Calculated properties

According to r2SCAN, Pd5TaP (space group P4/mmm) has a formation enthalpy of -0.45 eV atom⁻¹.